Relaxed structures from a DFT study of interstitial N in a stack of amorphous ZrO2 between TiN(001) electrodes with 5.2 more O per nm²

They can include metastable forms and reference structures, such as a clean host or a free molecule. Learned potentials proposed many of the starting structures, and made any amorphous part.

A periodic cell (N66O116Ti65Zr52), relaxed in r2SCAN:
299
Lattice="10.79 0 0 0 10.79 0 -0.3467 -0.4592 28.3002" pbc="T T T"
Ti 5.03 5.837 0.02
Ti 2.492 7.512 0.043
Ti 6.686 8.264 0.026
N 10.386 0.408 0.086
N 7.925 2.059 0.102
N 1.282 2.932 0.125
N 5.444 3.734 0.135
N 9.603 4.547 0.14
N 2.923 5.443 0.093
N 7.098 6.222 0.126
N 0.441 7.138 0.078
N 8.756 8.709 0.127
N 6.25 10.368 0.102
N 3.765 1.25 0.207
N 4.576 7.88 0.223
N 2.127 9.519 0.228
Ti 4.176 9.924 0.153
N 8.34 0 2.145
Ti 10.416 0.396 2.149
N 10 2.483 2.131
N 3.344 3.333 2.13
N 0.857 4.995 2.134
N 9.168 6.643 2.147
N 1.683 0.836 2.158
Ti 3.734 1.274 2.214
N 5.848 1.66 2.154
Ti 7.947 2.079 2.187
Ti 1.26 2.883 2.189
Ti 5.448 3.737 2.205
N 7.514 4.144 2.159
Ti 9.591 4.567 2.174
Ti 2.904 5.386 2.203
N 5.013 5.807 2.159
Ti 7.123 6.214 2.215
Ti 0.41 7.089 2.171
N 2.506 7.471 2.156
Ti 4.602 7.864 2.232
N 6.681 8.3 2.168
Ti 8.782 8.731 2.173
N 0.025 9.141 2.197
Ti 2.049 9.569 2.233
N 4.184 9.962 2.213
Ti 6.287 10.382 2.218
Ti 8.342 -0.002 4.305
N 10.41 0.414 4.295
Ti 1.681 0.833 4.334
N 3.763 1.249 4.33
Ti 5.856 1.655 4.295
N 7.927 2.071 4.281
Ti 10 2.48 4.29
N 1.277 2.909 4.312
Ti 3.347 3.328 4.294
N 5.43 3.735 4.289
Ti 7.516 4.141 4.309
N 9.581 4.566 4.287
Ti 0.855 4.991 4.302
N 2.93 5.393 4.301
Ti 5.008 5.812 4.28
N 7.09 6.225 4.305
Ti 9.166 6.65 4.287
N 0.438 7.061 4.304
Ti 2.505 7.461 4.293
N 4.596 7.885 4.332
Ti 6.671 8.311 4.274
N 8.742 8.714 4.31
Ti 0.019 9.131 4.34
N 2.1 9.548 4.304
Ti 4.184 9.967 4.279
N 6.263 10.378 4.319
N 8.331 0.003 6.431
Ti 10.43 0.415 6.436
N 5.86 1.678 6.431
Ti 7.957 2.056 6.357
N 10.006 2.487 6.425
Ti 1.279 2.893 6.421
Ti 5.411 3.743 6.358
N 7.514 4.14 6.419
Ti 9.602 4.568 6.395
Ti 2.915 5.401 6.393
N 5.012 5.792 6.394
Ti 7.108 6.237 6.392
N 9.141 6.643 6.427
Ti 0.383 7.047 6.436
N 2.521 7.452 6.441
Ti 8.69 8.714 6.425
Ti 2.161 9.538 6.353
N 4.173 9.955 6.396
N 1.704 0.827 6.474
Ti 3.773 1.23 6.453
N 3.347 3.325 6.451
N 0.858 4.979 6.458
Ti 4.634 7.9 6.473
N 6.66 8.304 6.456
N 0.011 9.118 6.46
Ti 6.198 10.358 6.457
N 5.426 3.761 8.434
N 9.588 4.555 8.437
N 7.076 6.133 8.431
N 4.627 7.719 8.424
N 1.923 9.411 8.357
N 10.393 0.432 8.456
N 3.846 1.396 8.498
N 7.977 2.077 8.46
N 2.921 5.426 8.48
N 0.337 7.022 8.508
N 8.699 8.745 8.496
N 6.292 10.476 8.466
N 1.274 2.878 8.594
Ti 7.573 4.116 8.59
Ti 8.318 0.052 8.709
Ti 5.94 1.846 8.667
Ti 3.366 3.33 8.728
Ti 0.774 5.045 8.732
Ti 5.052 5.73 8.714
Ti 2.661 7.39 8.693
Ti -0.092 9.059 8.688
Ti 1.688 0.785 8.764
Ti 9.987 2.493 8.83
Ti 8.977 6.666 8.981
Ti 6.568 8.328 9.05
N 2.813 9.878 9.257
Ti 4.543 10.512 9.548
O 7.499 7.521 10.396
O 8.206 0.107 10.53
O 5.931 1.862 10.536
O 7.629 3.907 10.459
O 5.067 5.781 10.517
O 2.642 7.635 10.549
O 5.551 9.127 10.508
O 0.143 9.246 10.496
O 1.481 0.879 10.588
O 3.277 3.237 10.594
O 0.913 4.887 10.57
O 9.301 6.029 10.644
O 10 2.561 10.655
O 3.99 0.137 11.305
Zr 1.313 2.896 11.333
Zr 2.215 9.615 11.353
Zr 7.222 5.656 11.514
Zr 7.877 2.056 11.671
Zr 9.32 9.617 11.954
Zr 3.855 6.645 12.081
Zr 4.588 2.625 12.238
Zr 10.576 5.779 12.239
O 6.156 3.983 12.528
Zr 5.546 9.888 12.456
O 9.316 0.717 12.587
O 10.057 7.757 12.574
O 7.458 9.057 12.556
O 5.872 6.637 12.723
O 3.723 8.689 12.687
O 2.523 2.007 12.784
O 6.24 1.007 12.897
O 3.631 4.682 12.931
O 1.743 6.75 12.911
O 0.996 9.981 12.919
O 0.825 4.105 12.992
O 8.707 5.202 12.957
O 8.304 2.656 13.599
O 4.061 0.003 14.023
Zr 0.437 8.267 14.212
O 9.324 9.46 14.222
Zr 2.063 0.668 14.264
O 4.717 2.779 14.271
O 3.931 6.647 14.264
Zr 5.348 5.015 14.359
Zr 2.066 5.248 14.356
O 5.854 9.103 14.43
O 0.047 6.131 14.514
Zr 7.56 8.107 14.507
Zr 9.129 0.958 14.609
O 0.295 1.513 14.7
O 7.153 6.126 14.814
Zr 8.409 4.296 14.914
Zr 3.87 8.713 14.978
Zr 5.427 1.095 15.173
O 1.99 9.456 15.162
O 7.356 0.795 15.771
O 6.639 3.882 15.782
O 2.103 6.72 15.947
O 2.453 1.537 16.037
O 9.278 2.682 16.021
O 1.052 4.231 16.052
O -0.191 8.142 16.096
O 4.287 4.947 16.219
O 9.763 0.108 16.506
O 9.111 5.48 16.501
O 4.583 10.292 16.486
O 4.617 7.732 16.599
O 7.405 8.223 16.581
Zr 0.532 2.359 16.674
Zr 0.233 6.161 16.723
O 4.856 2.024 16.862
Zr 3.394 6.36 17.537
Zr 5.5 3.757 17.617
Zr 0.05 9.48 17.64
Zr 8.388 1.067 17.677
O 1.105 0.471 17.841
Zr 5.678 9.061 17.818
Zr 8.085 6.614 17.865
Zr 3.284 1.022 17.953
O 9.99 7.455 18.287
O 1.44 5.952 18.417
O 6.938 -0.129 18.499
O 9.961 2.27 18.47
O 1.9 2.678 18.534
O 7.224 2.695 18.46
O 1.798 8.778 18.505
O 6.59 5.429 18.609
O 4.02 4.811 18.703
O 4.45 10.304 19.04
O 4.423 7.631 19.062
O 9.636 10.37 19.067
O 4.444 2.257 19.239
O 9.239 5.294 19.212
O 7.136 7.992 19.157
Zr 0.42 1.25 19.75
O 2.362 0.43 19.97
Zr 2.952 3.699 20.049
Zr 8.173 3.747 19.998
Zr 0.086 6.538 20.004
Zr 3.035 9.069 20.039
Zr 5.932 0.927 20.198
Zr 5.884 6.703 20.459
Zr 8.206 9.391 20.535
O 8.003 0.724 20.779
O 10.001 8.221 20.785
O 6.454 2.769 21.001
O 1.653 7.672 21.02
O 6.209 9.771 21.009
O 1.316 2.598 21.132
O 1.735 5.124 21.091
O 9.532 2.887 21.238
O 7.234 5.128 21.255
O 4.538 5.313 21.333
O 0.213 0.257 21.614
O 7.274 7.602 21.646
O 4.369 7.832 21.616
O 3.699 2.963 21.737
O 10.031 5.595 21.653
O 4.681 0.674 21.852
Zr 2.656 1.117 22.023
O 2.748 9.794 21.999
Zr 0.494 8.96 22.347
Zr 0.299 4.05 22.426
Zr 2.88 6.359 22.353
Zr 9.048 1.157 22.525
Zr 5.578 3.803 22.464
O 8.902 9.761 22.471
Zr 5.012 9.569 22.679
Zr 8.276 6.231 22.773
O 7.737 2.412 23.511
O 10.001 7.655 23.57
O 1.928 7.769 23.575
O 10.405 2.513 23.693
O 1.492 5.15 23.784
O 6.723 5.112 23.756
O 2.128 1.828 23.859
O 9.555 4.958 24.042
O 3.999 5.68 23.972
O 6.618 9.942 23.98
O 1.056 10.11 24.025
O 4.903 2.87 24.087
O 7.536 7.409 24.319
O 3.948 -0.212 24.372
O 9.436 0.297 24.438
O 4.658 8.224 24.395
Zr 8.604 9.193 24.504
Zr 5.712 6.531 24.933
Zr 0.465 1.069 24.985
Zr 8.63 3.356 24.956
Zr 2.444 9.034 25.071
Zr 3.805 1.75 25.175
Zr -0.239 6.435 25.295
Zr 2.727 5.159 25.575
Zr 5.648 9.8 25.79
O 9.949 8.268 26.035
O 1.97 7.088 26.191
O 2.02 1.132 26.333
O 9.812 2.184 26.297
O 7.213 3.632 26.349
O 0.693 4.759 26.307
O 7.753 10.075 26.331
O 5.331 1.001 26.41
O 3.16 3.348 26.353
O 4.613 5.609 26.433
O 8.957 5.878 26.391
O 6.176 7.877 26.489
O 0.825 9.944 26.515
O 3.76 9.399 26.605
Ti -0.249 8.799 27.773
Ti 1.429 0.318 27.967
Ti 7.145 3.677 28.115
Ti 7.969 10.307 28.132
Ti 9.667 2.055 28.161
Ti 0.519 4.525 28.151
Ti 8.818 6.191 28.164
Ti 5.492 1.23 28.284
Ti 2.971 2.881 28.258

A periodic cell (N66O116Ti65Zr52), relaxed in r2SCAN:
299
Lattice="10.79 0 0 0 10.79 0 -0.3467 -0.4592 28.3002" pbc="T T T"
Ti 5.032 5.836 0.02
Ti 2.493 7.51 0.042
Ti 6.687 8.262 0.025
N 10.387 0.406 0.085
N 7.926 2.058 0.101
N 1.283 2.93 0.124
N 5.446 3.732 0.135
N 9.604 4.545 0.14
N 2.925 5.441 0.093
N 7.099 6.22 0.125
N 0.442 7.135 0.079
N 8.758 8.707 0.125
N 6.251 10.366 0.102
N 3.766 1.248 0.206
N 4.577 7.879 0.223
N 2.129 9.516 0.229
Ti 4.177 9.922 0.152
N 8.341 -0.002 2.144
Ti 10.417 0.395 2.148
N 10.001 2.481 2.131
N 3.345 3.331 2.13
N 0.858 4.993 2.134
N 9.169 6.641 2.146
N 1.684 0.834 2.158
Ti 3.736 1.272 2.213
N 5.849 1.658 2.153
Ti 7.948 2.077 2.186
Ti 1.261 2.881 2.188
Ti 5.449 3.735 2.205
N 7.516 4.143 2.159
Ti 9.592 4.565 2.174
Ti 2.905 5.384 2.203
N 5.014 5.805 2.158
Ti 7.125 6.212 2.215
Ti 0.412 7.087 2.171
N 2.507 7.469 2.156
Ti 4.604 7.863 2.232
N 6.683 8.299 2.167
Ti 8.784 8.729 2.172
N 0.026 9.139 2.197
Ti 2.05 9.568 2.233
N 4.185 9.96 2.212
Ti 6.289 10.38 2.218
Ti 8.344 -0.004 4.304
N 10.412 0.412 4.294
Ti 1.681 0.831 4.333
N 3.764 1.247 4.33
Ti 5.857 1.654 4.295
N 7.928 2.07 4.28
Ti 10.001 2.478 4.29
N 1.278 2.907 4.312
Ti 3.348 3.326 4.293
N 5.432 3.734 4.289
Ti 7.517 4.139 4.309
N 9.582 4.564 4.287
Ti 0.856 4.99 4.302
N 2.931 5.391 4.301
Ti 5.009 5.811 4.279
N 7.091 6.223 4.305
Ti 9.167 6.648 4.286
N 0.439 7.059 4.304
Ti 2.506 7.46 4.293
N 4.598 7.883 4.331
Ti 6.672 8.309 4.274
N 8.743 8.713 4.309
Ti 0.02 9.13 4.34
N 2.101 9.547 4.304
Ti 4.185 9.965 4.278
N 6.264 10.376 4.319
N 8.332 0.001 6.43
Ti 10.431 0.414 6.436
N 5.861 1.676 6.43
Ti 7.958 2.054 6.356
N 10.007 2.486 6.424
Ti 1.28 2.892 6.421
Ti 5.411 3.742 6.357
N 7.515 4.139 6.418
Ti 9.603 4.567 6.394
Ti 2.915 5.4 6.392
N 5.013 5.791 6.394
Ti 7.109 6.236 6.391
N 9.142 6.641 6.427
Ti 0.383 7.046 6.436
N 2.522 7.451 6.441
Ti 8.691 8.713 6.425
Ti 2.162 9.537 6.352
N 4.174 9.954 6.396
N 1.705 0.826 6.474
Ti 3.774 1.229 6.452
N 3.348 3.323 6.451
N 0.859 4.978 6.458
Ti 4.635 7.899 6.472
N 6.661 8.303 6.455
N 0.012 9.117 6.46
Ti 6.199 10.357 6.457
N 5.427 3.76 8.432
N 9.589 4.554 8.436
N 7.077 6.131 8.429
N 4.627 7.717 8.423
N 1.924 9.41 8.357
N 10.394 0.431 8.456
N 3.846 1.395 8.497
N 7.978 2.076 8.46
N 2.921 5.425 8.479
N 0.338 7.021 8.508
N 8.699 8.744 8.495
N 6.293 10.476 8.465
N 1.275 2.877 8.593
Ti 7.574 4.115 8.589
Ti 8.319 0.051 8.71
Ti 5.941 1.845 8.666
Ti 3.367 3.329 8.729
Ti 0.775 5.043 8.732
Ti 5.053 5.729 8.713
Ti 2.661 7.388 8.692
Ti -0.091 9.059 8.688
Ti 1.689 0.785 8.764
Ti 9.988 2.492 8.83
Ti 8.977 6.665 8.98
Ti 6.567 8.327 9.05
N 2.815 9.877 9.257
Ti 4.544 10.513 9.55
O 7.495 7.519 10.396
O 8.208 0.105 10.531
O 5.931 1.859 10.535
O 7.63 3.907 10.458
O 5.063 5.778 10.515
O 2.641 7.634 10.548
O 5.551 9.128 10.509
O 0.142 9.244 10.497
O 1.482 0.878 10.588
O 3.277 3.236 10.594
O 0.914 4.886 10.57
O 9.303 6.032 10.643
O 10.001 2.561 10.655
O 3.991 0.137 11.306
Zr 1.314 2.895 11.334
Zr 2.216 9.614 11.354
Zr 7.222 5.654 11.515
Zr 7.876 2.056 11.673
Zr 9.323 9.618 11.957
Zr 3.852 6.642 12.081
Zr 4.588 2.622 12.239
Zr 10.577 5.779 12.239
O 6.156 3.981 12.527
Zr 5.547 9.886 12.456
O 9.317 0.72 12.587
O 10.055 7.756 12.579
O 7.46 9.056 12.556
O 5.865 6.63 12.719
O 3.723 8.688 12.686
O 2.524 2.006 12.785
O 6.241 1.006 12.896
O 3.63 4.68 12.933
O 1.742 6.749 12.912
O 0.996 9.979 12.919
O 0.825 4.104 12.992
O 8.71 5.196 12.954
O 8.301 2.656 13.601
O 4.061 0.002 14.022
Zr 0.44 8.264 14.213
O 9.327 9.465 14.224
Zr 2.063 0.668 14.265
O 4.72 2.778 14.271
O 3.93 6.647 14.265
Zr 5.349 5.017 14.358
Zr 2.066 5.246 14.359
O 5.856 9.102 14.43
O 0.046 6.128 14.515
Zr 7.567 8.114 14.513
Zr 9.13 0.96 14.609
O 0.296 1.515 14.7
O 7.158 6.132 14.805
Zr 8.412 4.298 14.913
Zr 3.871 8.713 14.978
Zr 5.427 1.093 15.174
O 1.991 9.456 15.162
O 7.357 0.795 15.772
O 6.64 3.89 15.783
O 2.101 6.723 15.947
O 2.454 1.537 16.037
O 9.279 2.685 16.021
O 1.053 4.231 16.053
O -0.193 8.142 16.096
O 4.284 4.947 16.217
O 9.765 0.112 16.507
O 9.109 5.482 16.502
O 4.583 10.292 16.486
O 4.619 7.731 16.599
O 7.405 8.226 16.584
Zr 0.531 2.359 16.674
Zr 0.232 6.161 16.724
O 4.858 2.025 16.862
Zr 3.394 6.361 17.536
Zr 5.5 3.759 17.615
Zr 0.049 9.481 17.64
Zr 8.387 1.067 17.678
O 1.105 0.472 17.841
Zr 5.677 9.061 17.818
Zr 8.085 6.614 17.867
Zr 3.284 1.024 17.953
O 9.989 7.456 18.287
O 1.439 5.953 18.418
O 6.938 -0.129 18.5
O 9.96 2.271 18.47
O 1.899 2.679 18.535
O 7.224 2.695 18.459
O 1.796 8.779 18.506
O 6.589 5.43 18.61
O 4.02 4.813 18.702
O 4.449 10.305 19.04
O 4.421 7.632 19.062
O 9.634 10.371 19.066
O 4.444 2.258 19.239
O 9.239 5.295 19.212
O 7.134 7.993 19.159
Zr 0.419 1.253 19.749
O 2.361 0.431 19.97
Zr 2.952 3.701 20.048
Zr 8.172 3.748 19.996
Zr 0.086 6.54 20.004
Zr 3.034 9.071 20.038
Zr 5.931 0.928 20.198
Zr 5.882 6.704 20.459
Zr 8.204 9.392 20.535
O 8.002 0.725 20.779
O 9.999 8.222 20.785
O 6.454 2.77 21.001
O 1.652 7.674 21.02
O 6.208 9.772 21.009
O 1.316 2.6 21.132
O 1.735 5.126 21.094
O 9.531 2.889 21.237
O 7.232 5.129 21.254
O 4.537 5.314 21.333
O 0.212 0.259 21.614
O 7.271 7.603 21.648
O 4.367 7.832 21.616
O 3.699 2.965 21.737
O 10.03 5.596 21.652
O 4.68 0.676 21.853
Zr 2.655 1.119 22.021
O 2.748 9.796 21.999
Zr 0.492 8.962 22.346
Zr 0.297 4.052 22.424
Zr 2.879 6.361 22.353
Zr 9.046 1.158 22.524
Zr 5.577 3.803 22.463
O 8.903 9.762 22.47
Zr 5.011 9.569 22.678
Zr 8.275 6.232 22.771
O 7.736 2.413 23.51
O 10 7.655 23.567
O 1.927 7.772 23.575
O 10.404 2.515 23.692
O 6.722 5.112 23.756
O 1.484 5.157 23.788
O 2.128 1.831 23.858
O 9.553 4.958 24.039
O 3.997 5.679 23.971
O 6.618 9.941 23.979
O 1.054 10.113 24.025
O 4.902 2.87 24.086
O 7.537 7.408 24.32
O 3.947 -0.213 24.372
O 9.435 0.298 24.437
O 4.66 8.223 24.393
Zr 8.605 9.192 24.503
Zr 5.711 6.53 24.931
Zr 0.464 1.072 24.983
Zr 8.627 3.358 24.955
Zr 2.442 9.035 25.072
Zr 3.805 1.749 25.174
Zr -0.235 6.431 25.289
Zr 2.728 5.157 25.575
Zr 5.648 9.798 25.788
O 9.95 8.264 26.033
O 1.972 7.086 26.191
O 2.02 1.126 26.33
O 9.812 2.186 26.296
O 7.211 3.631 26.349
O 0.695 4.756 26.308
O 7.754 10.073 26.33
O 5.331 0.999 26.409
O 3.16 3.345 26.354
O 4.615 5.607 26.432
O 8.963 5.872 26.389
O 6.176 7.875 26.489
O 0.826 9.938 26.516
O 3.761 9.396 26.605
Ti -0.249 8.795 27.771
Ti 1.43 0.315 27.965
Ti 7.146 3.675 28.115
Ti 7.97 10.305 28.13
Ti 9.668 2.054 28.16
Ti 0.521 4.523 28.15
Ti 8.82 6.187 28.161
Ti 5.493 1.228 28.283
Ti 2.972 2.88 28.258

A periodic cell (N66O116Ti65Zr52), relaxed in r2SCAN:
299
Lattice="10.79 0 0 0 10.79 0 -0.3467 -0.4592 28.3002" pbc="T T T"
Ti 5.04 5.875 0.026
Ti 2.499 7.548 0.033
Ti 6.685 8.302 0.022
N 10.393 0.449 0.082
N 7.928 2.099 0.098
N 1.288 2.966 0.121
N 5.453 3.773 0.137
N 9.608 4.582 0.136
N 2.932 5.483 0.094
N 7.102 6.256 0.128
N 0.45 7.178 0.075
N 8.764 8.749 0.121
N 6.253 10.404 0.094
N 3.768 1.29 0.203
N 4.587 7.919 0.227
N 2.131 9.556 0.241
Ti 4.184 9.964 0.154
N 8.347 0.044 2.136
N 10.004 2.526 2.129
N 3.353 3.373 2.133
N 0.864 5.034 2.127
N 9.178 6.684 2.139
Ti 10.425 0.437 2.152
N 1.692 0.875 2.163
Ti 3.741 1.31 2.22
N 5.854 1.702 2.15
Ti 7.952 2.123 2.178
Ti 1.265 2.924 2.192
Ti 5.456 3.776 2.204
N 7.52 4.186 2.163
Ti 9.594 4.604 2.162
Ti 2.918 5.428 2.207
N 5.021 5.846 2.166
Ti 7.126 6.255 2.221
Ti 0.432 7.133 2.174
N 2.517 7.512 2.162
Ti 4.598 7.902 2.238
N 6.69 8.341 2.165
Ti 8.801 8.78 2.161
N 0.039 9.186 2.197
Ti 2.063 9.61 2.242
N 4.191 10.001 2.22
Ti 6.294 10.425 2.218
Ti 8.341 0.054 4.292
N 10.418 0.465 4.28
Ti 1.697 0.872 4.35
N 3.776 1.287 4.324
Ti 5.857 1.706 4.286
N 7.926 2.122 4.292
Ti 9.995 2.536 4.285
N 1.283 2.95 4.299
Ti 3.36 3.37 4.298
N 5.438 3.783 4.313
Ti 7.52 4.186 4.304
N 9.585 4.61 4.295
Ti 0.857 5.03 4.288
N 2.936 5.437 4.3
Ti 5.014 5.854 4.29
N 7.101 6.266 4.304
Ti 9.184 6.685 4.271
N 0.451 7.105 4.3
Ti 2.52 7.515 4.309
N 4.61 7.925 4.344
Ti 6.694 8.355 4.266
N 8.758 8.763 4.283
Ti 0.034 9.177 4.345
N 2.116 9.592 4.343
Ti 4.203 9.994 4.291
N 6.271 10.422 4.31
N 8.336 0.064 6.411
Ti 10.409 0.49 6.384
Ti 3.803 1.27 6.429
N 5.854 1.711 6.436
Ti 7.918 2.138 6.402
N 9.998 2.538 6.415
Ti 1.271 2.954 6.382
N 3.349 3.357 6.448
Ti 5.43 3.799 6.428
N 0.851 5.018 6.431
Ti 2.919 5.451 6.399
Ti 7.124 6.293 6.363
N 9.172 6.693 6.391
Ti 0.395 7.076 6.409
N 6.687 8.349 6.411
Ti 8.73 8.755 6.398
N 0.051 9.186 6.445
Ti 2.176 9.587 6.426
N 4.204 9.99 6.443
Ti 6.241 10.393 6.425
N 1.71 0.872 6.465
N 7.507 4.203 6.46
Ti 9.581 4.611 6.456
N 5.025 5.853 6.452
N 2.516 7.516 6.456
Ti 4.654 7.926 6.497
N 10.395 0.488 8.432
N 5.39 3.755 8.448
N 9.596 4.556 8.448
N 2.818 5.421 8.411
N 7.409 6.399 8.44
N 8.809 8.872 8.381
N 3.812 1.285 8.478
N 7.931 2.135 8.472
N 0.414 7.093 8.516
N 4.57 7.858 8.46
N 6.276 10.427 8.451
Ti 1.723 0.854 8.638
N 1.269 2.93 8.565
Ti -0.008 9.256 8.589
N 2.165 9.592 8.601
Ti 8.334 0.114 8.663
Ti 3.335 3.305 8.717
Ti 2.458 7.524 8.686
Ti 5.799 1.755 8.77
Ti 10.009 2.514 8.847
Ti 7.547 4.189 8.764
Ti 0.873 4.997 8.753
Ti 4.835 5.779 8.842
Ti 9.269 6.808 9.127
Ti 6.893 8.331 9.119
Ti 4.457 9.872 9.112
N 6.696 5.955 9.566
O 5.7 8.954 10.443
O 0.004 9.259 10.45
O 8.128 0.096 10.473
O 1.532 0.826 10.479
O 4.342 5.571 10.493
O 2.521 7.696 10.538
O 8.134 7.955 10.458
O 5.852 1.922 10.586
O 3.256 3.145 10.574
O 7.738 3.742 10.589
O 0.983 4.852 10.595
O 10.108 2.495 10.652
O 9.339 5.913 10.71
O 3.896 10.456 10.824
Zr 2.001 9.641 11.147
Zr 1.341 2.83 11.332
Zr 7.816 1.903 11.699
Zr 7.325 5.511 11.67
Zr 9.153 9.4 11.86
Zr 3.721 6.625 12.097
Zr 4.58 2.669 12.261
Zr -0.146 5.673 12.278
Zr 5.424 9.782 12.339
O 5.747 6.544 12.418
O 9.224 0.54 12.546
O 6.194 3.977 12.585
O 10.077 7.662 12.555
O 7.319 8.979 12.604
O 2.587 1.863 12.714
O 3.703 8.634 12.701
O 6.119 0.915 12.812
O 1.051 9.896 12.887
O 0.916 4.003 13.021
O 3.628 4.58 13.021
O 8.876 4.952 12.998
O 1.735 6.667 12.976
O 8.219 2.495 13.635
O 4.007 -0.058 13.968
Zr 2.04 0.568 14.217
Zr 0.435 8.191 14.194
O 9.288 9.345 14.208
O 4.787 2.704 14.287
O 3.974 6.607 14.284
Zr 5.332 4.992 14.362
Zr 2.087 5.14 14.436
O 0.055 6.044 14.54
O 7.17 6.143 14.501
O 5.811 9.14 14.464
Zr 9.132 0.838 14.563
O 0.276 1.463 14.631
Zr 7.537 8.136 14.562
Zr 8.427 4.189 14.916
Zr 3.853 8.66 14.952
Zr 5.419 0.957 15.123
O 1.958 9.393 15.168
O 7.359 0.679 15.746
O 6.636 3.991 15.816
O 2.432 1.469 16.001
O 9.266 2.614 16.007
O 2.083 6.661 15.96
O 1.02 4.157 16.074
O 10.586 8.076 16.086
O 4.203 4.865 16.205
O 9.798 0.059 16.479
O 9.036 5.484 16.46
O 4.516 10.249 16.497
Zr 0.523 2.254 16.648
O 4.592 7.68 16.603
O 7.347 8.116 16.617
Zr 0.199 6.095 16.719
O 4.889 1.957 16.813
Zr 3.37 6.319 17.545
Zr 5.477 3.691 17.608
Zr 0.068 9.414 17.623
Zr 8.385 0.996 17.65
O 1.123 0.402 17.834
Zr 5.653 8.992 17.823
Zr 3.303 0.96 17.906
Zr 8.087 6.55 17.922
O 9.992 7.408 18.291
O 9.964 2.193 18.44
O 7.222 2.625 18.43
O 1.43 5.892 18.417
O 6.934 -0.194 18.48
O 1.894 2.619 18.51
O 1.803 8.71 18.514
O 4.032 4.781 18.714
O 6.608 5.343 18.657
O 4.452 10.259 19.043
O 9.632 10.305 19.035
O 4.422 7.586 19.071
O 4.446 2.219 19.186
O 9.272 5.231 19.2
O 7.123 7.945 19.174
Zr 0.427 1.2 19.732
O 2.369 0.388 19.968
Zr 2.931 3.647 20.012
Zr 8.154 3.702 19.974
Zr 0.103 6.5 20.008
Zr 3.036 9.036 20.05
Zr 5.936 0.886 20.167
Zr 5.877 6.66 20.48
Zr 8.208 9.353 20.524
O 8.01 0.693 20.745
O 9.996 8.181 20.787
O 6.447 2.735 20.96
O 1.651 7.643 21.033
O 6.219 9.745 21.01
O 1.31 2.562 21.115
O 1.746 5.091 21.079
O 9.526 2.861 21.216
O 7.254 5.082 21.269
O 4.558 5.294 21.383
O 0.199 0.222 21.598
O 4.364 7.814 21.618
O 3.708 2.929 21.693
O 10.044 5.569 21.661
O 7.265 7.567 21.655
O 4.69 0.652 21.833
Zr 2.667 1.096 22.012
O 2.755 9.772 22.012
Zr 0.309 4.02 22.416
Zr 2.875 6.328 22.36
Zr 0.481 8.931 22.35
Zr 9.04 1.139 22.497
Zr 5.605 3.762 22.453
O 8.896 9.741 22.464
Zr 5.014 9.557 22.674
Zr 8.278 6.207 22.78
O 7.708 2.411 23.465
O 9.99 7.64 23.57
O 1.915 7.745 23.583
O 10.385 2.497 23.673
O 2.112 1.819 23.84
O 1.505 5.115 23.773
O 6.713 5.102 23.761
O 3.989 5.707 23.998
O 6.615 9.94 23.979
O 1.042 10.093 24.024
O 4.876 2.872 24.072
O 9.546 4.947 24.065
O 7.532 7.404 24.317
O 3.948 -0.196 24.364
O 9.415 0.302 24.422
O 4.643 8.239 24.404
Zr 8.594 9.191 24.502
Zr 8.608 3.334 24.929
Zr 5.71 6.539 24.934
Zr 0.455 1.06 24.971
Zr 2.457 9.03 25.055
Zr 3.784 1.758 25.175
Zr -0.255 6.445 25.308
Zr 2.727 5.176 25.587
Zr 5.643 9.827 25.789
O 9.955 8.298 26.026
O 1.99 7.117 26.207
O 2.002 1.163 26.321
O 9.809 2.196 26.285
O 7.222 3.656 26.341
O 0.695 4.793 26.315
O 7.752 10.104 26.326
O 5.326 1.03 26.404
O 3.166 3.366 26.359
O 4.622 5.626 26.442
O 8.947 5.927 26.404
O 6.175 7.903 26.485
O 0.83 9.967 26.517
O 3.751 9.433 26.608
Ti -0.242 8.835 27.767
Ti 1.431 0.355 27.963
Ti 7.972 -0.445 28.125
Ti 7.154 3.715 28.109
Ti 9.681 2.087 28.15
Ti 0.526 4.563 28.166
Ti 8.822 6.233 28.176
Ti 5.493 1.267 28.283
Ti 2.977 2.918 28.266
